{"compound": "4H-SiC", "space_group": "P63mc", "system": "Mg on Si's site next to interstitial F, 4H polytype, charge -1, C1 but nearly Cs symmetry, atom: the defect's F, with 1 C and 1 Mg as neighbours", "method": "r2SCAN", "remark": "the structure changed as it relaxed; further local modes may be missing", "Einstein frequency along the stiffest axis (all other atoms fixed) [cm⁻¹]": 824, "ν̃_E (intermediate-stiffness axis, all other atoms fixed) [cm⁻¹]": 236, "single-atom vibrational frequency in the softest direction with all other atoms frozen [cm⁻¹]": 123}
{"compound": "HCHO adsorbed on the Al-terminated NiAl(100) surface", "method": "detailed balance with unit sticking on rev-vdW-DF2", "remark": "this method missed its lab check on binding energies", "log10 of the desorption rate constant in s⁻¹ at 200 °C": -10.8, "log10 of the desorption rate constant in s⁻¹ at 300 °C": -5.9, "log10 of the desorption rate constant in s⁻¹ at 400 °C": -2.5}
{"compound": "loss of H⁺ from the neutral complex [Mg(C2H6O7P2)(H2O)4] to give [Mg(C2H5O7P2)(H2O)4]⁻ in water", "system": "ligand, in any protonation state: 1-hydroxyethane-1,1-diphosphonate", "method": "ωB97M-V/SMD//B3LYP-D4 with 12 explicit outer waters", "remark": "this method missed its lab check; the method's mean absolute error on like measurements is 1.6 log units", "negative base-10 logarithm of the acid dissociation constant at 25 °C": 7.1, "ΔG°_rxn(25 °C) [kJ/mol]": 40.5}
{"compound": "amorphous InGaO_x (In/Ga = 1/2)", "system": "O atom (bonded to 2 In and 1 Ga; 3.53 Å from the defect) at interstitial H (charge -1; as H on metal; nearest metals Ga at 1.6 Å, Ga at 1.8 Å, Ga at 2.9 Å, Ga at 3.1 Å and In at 3.2 Å)", "method": "r2SCAN", "remark": "not checked against measurements; a learned potential made the glass; usually not the lowest form at this charge; includes a lasting rearrangement of the glass; without the cell's charged background, about 0.2 eV higher per unit of positive charge; with the core hole its sign may differ", "initial-state O 1s core-level binding energy shift relative to the O average in the defect-free film [eV]": -0.31, "initial-state ΔBE(O 1s) vs. the same atom without the defect [eV]": 0.02}
{"compound": "bare (111)-oriented rhodium surface", "system": "ordered monolayer of the carboxylic acid C13H23F3O2 (R-COOH → RCOO* + ½ H2, R = 12,12,12-trifluorododecyl)", "method": "optB88-vdW on rev-vdW-DF2 geometries", "remark": "this kind of calculation missed its lab check", "SAM packing density with the lowest energy per adsorbate (3.22 vs 4.02 vs 4.6) [molecules/nm²]": 4.02}
{"compound": "N_O defect near the interface between amorphous Al2O3 and the amorphous InGa3Zn2O8 beneath it", "system": "distance from interface 1 into the amorphous InGa3Zn2O8: 6.3 Å", "method": "r2SCAN", "remark": "one site in one model; shallow levels aren't counted; includes a wider rearrangement of the stack; a more oxidized form may be more stable", "preferred charge state for a Fermi level at the valence band top of amorphous InGa3Zn2O8 [e]": 5, "equilibrium charge state at EF = EC in a-InGa3Zn2O8 [e]": 4}
{"compound": "ZrN", "space_group": "Fm-3m", "system": "under a constant hydrostatic pressure of 8 GPa, in tension along [100], other stresses relaxed, stress and strain counted from the hydrostatic state", "method": "r2SCAN", "remark": "past the first instability in r2SCAN", "volume strain εV in tension at ε = 10% [%]": 6.9, "volume strain εV in tension at ε = 12.5% [%]": 8.6, "volume strain εV in tension at ε = 13.4% [%]": 9.3, "volume strain εV in tension at ε = 15% [%]": 10.3, "volume strain εV in tension at ε = 17.5% [%]": 12.0}
{"compound": "AlN", "system": "nearest-neighbor Hf_{Al}–V_{N} pair, spin state with total moment 0 μB for defect charge +2 and 1 μB for defect charge +1", "method": "DD-r²SCAN", "remark": "the pair isn't bound at some charges; from an extrapolated curve; such barriers missed their lab check, and real ones can be far lower", "classical electron-capture energy barrier from the crossing of the configuration-coordinate curves, initial charge +2 [eV]": 2.13}